Q: What does r²SCAN+rVV10 give for a free-standing (101) film of 6 cation layers cut from tetragonal (P42/nmc) ZrO2 (indexed on a 3.6 × 3.6 × 5.2 Å cell, bare, doped with 1 La for Zr and 1 F for O per 45 Å² cell, dopants in the outermost cation layer) (remark: not checked against measurements)?
A: The site-averaged lanthanum effective coordination number is 6.9, the average nearest-neighbor bond length of La is 2.466 Å, the ⟨q_Bader⟩ of La is 2.20 e, the mean number of cations bound to F is 2, the average nearest-neighbor bond length of F is 2.250 Å and the ⟨q_Bader⟩ of F is -0.81 e.